DFT results

## a free-standing (101) film of 5 cation layers cut from tetragonal (P42/nmc) Hf0.5Zr0.5O2, indexed on a 3.6 × 3.6 × 5.2 Å cell, Hf and Zr in alternate planes, with 4 HF taken up on each face per 45 Å² cell
r²SCAN+rVV10 results
remark: not checked against measurements; it may have no barrier to the lower form; sensitive to the arrangement of H; only metastable; the k-mesh can miss a band edge
electron affinity (from the bulk band edge, face with the higher vacuum level): 2.20 eV
electron affinity (from the bulk band edge, face with the lower vacuum level): 1.97 eV